First-principles data

In5GaAs3P3 (No. 6) by WC (remark: doubtful: it includes the strain energy of another functional's geometry) => formation energy referenced to the Pm phases of In5GaP6 and In5GaAs6 5.692 meV atom⁻¹